| crystal | symmetry | theory | theoretical E_gap [eV] |
|---|---|---|---|
| monoclinic NpPb3Li2S6 | C2/m, No. 12 | r²SCAN | 1.22 |